Task: estimate the transition-state theory on rev-vdW-DF2//r2SCAN+rVV10 result for tricarbonyl(cycloheptatriene)molybdenum adsorbed on pristine W(110) (cell footprint 1.13 nm²) (remark: this method missed its lab check on desorption; the adsorbed molecule has a nearly broken bond).
Answer: k_B T² d ln k_des/dT for molecular desorption at 250 °C 5.87 eV, lg(k_des/s⁻¹), molecular desorption, T = 150 °C -48.5, lg(k_des/s⁻¹), molecular desorption, T = 250 °C -35.1, lg(k_des/s⁻¹), molecular desorption, T = 350 °C -26.1 and lg(k_des/s⁻¹), molecular desorption, T = 450 °C -19.6

Q: What does transition-state theory on optB88-vdW//r2SCAN+rVV10 give for tricarbonyl(cycloheptatriene)molybdenum adsorbed on a full inhibitor layer of (dimethylamino)trimethylsilane (bound by SiMe3(NMe2) + H* → SiC3H9* + C2H7N; 2.8 per nm²), less one molecule per cell, on amorphous SiO2 with 4.1 OH/nm² (cell footprint 1.45 nm²) (remark: not checked against measurements; one patch of a glass that a learned potential made; the slab has a lower form; with estimated vibrations)?
A: The k_B T² d ln k_des/dT for molecular desorption at 250 °C is 0.89 eV, the lg(k_des/s⁻¹), molecular desorption, T = 150 °C is 7.4, the lg(k_des/s⁻¹), molecular desorption, T = 250 °C is 9.4 and the lg(k_des/s⁻¹), molecular desorption, T = 350 °C is 10.8.

Q: What does transition-state theory on optB88-vdW//r2SCAN+rVV10 give for MoCl5 adsorbed on a full inhibitor layer of trichloro(propyl)silane (bound by Si(nPr)Cl3 + H* → SiC3H7Cl2* + HCl; 2.7 per nm²), less one molecule per cell, on amorphous Al2O3 with 7.2 OH/nm² (cell footprint 1.11 nm²) (remark: not checked against measurements; one patch of a glass that a learned potential made; the slab has a lower form; with estimated vibrations)?
A: The k_B T² d ln k_des/dT for molecular desorption at 400 °C is 1.43 eV, the lg(k_des/s⁻¹), molecular desorption, T = 250 °C is 4.5, the lg(k_des/s⁻¹), molecular desorption, T = 400 °C is 7.6 and the lg(k_des/s⁻¹), molecular desorption, T = 550 °C is 9.6.

Q: What does transition-state theory on rev-vdW-DF2//r2SCAN+rVV10 give for trimethoxy(propyl)silane adsorbed on a-Si3N4 with 4.3 NH2/nm² and 4.3 NH/nm² (cell footprint 1.16 nm²) (remark: not checked against measurements; one patch of a glass that a learned potential made; the slab has a lower form)?
A: The k_B T² d ln k_des/dT for molecular desorption at 250 °C is 0.69 eV, the lg(k_des/s⁻¹), molecular desorption, T = 150 °C is 11.3 and the lg(k_des/s⁻¹), molecular desorption, T = 250 °C is 12.9.

Q: What does transition-state theory on r2SCAN+rVV10 give for TiCl4 adsorbed on a full inhibitor layer of bis(dimethylamino)dimethylsilane (bound by SiMe2(NMe2)2 → SiC6H17N2* + ½ H2; 1.9 per nm²) on bare Ru(0001) (1.57 nm² cell) (remark: not checked against measurements; it binds more strongly between the inhibitors; the adsorbed precursor is ionized, so this holds only at about one per cell; with estimated vibrations)?
A: The k_B T² d ln k_des/dT for molecular desorption at 250 °C is 0.89 eV, the log10 of the pre-exponential factor for molecular desorption in s⁻¹ at 250 °C is 16.2, the lg(k_des/s⁻¹), molecular desorption, T = 150 °C is 5.5, the lg(k_des/s⁻¹), molecular desorption, T = 250 °C is 7.6 and the lg(k_des/s⁻¹), molecular desorption, T = 350 °C is 9.0.

Q: What does transition-state theory on optB88-vdW//r2SCAN+rVV10 give for H2O adsorbed on a full inhibitor layer of trichloro(propyl)silane (bound by Si(nPr)Cl3 + H* → SiC3H7Cl2* + HCl; 2.5 per nm²) on amorphous HfO2 with 6.7 OH/nm² (cell footprint 1.19 nm²) (remark: r2SCAN+rVV10 missed its lab check on layers' densities and losses; one patch of a glass that a learned potential made)?
A: The k_B T² d ln k_des/dT for molecular desorption at 250 °C is 0.60 eV, the lg(k_des/s⁻¹), molecular desorption, T = 150 °C is 8.8, the lg(k_des/s⁻¹), molecular desorption, T = 250 °C is 10.2, the lg(k_des/s⁻¹), molecular desorption, T = 350 °C is 11.1 and the lg(k_des/s⁻¹), molecular desorption, T = 450 °C is 11.7.